Simulation summary

gaseous [GaF3]2, name: gallium trifluoride dimer | G0W0@ωB97X-D3(BJ)//ωB97X-D3(BJ) (remark: not checked against measurements) | ionisation energy of occupied level 14, counted from the highest, degenerate levels grouped 38.7 eV